{"compound": "rhombohedral W₆Ni₇", "space_group": "R-3m, rhombohedral", "system": "+1.5% biaxial strain in the (0001) plane", "method": "r2SCAN-L", "density of states within about 0.4 eV of the Fermi energy [states/eV per atom]": 1.109}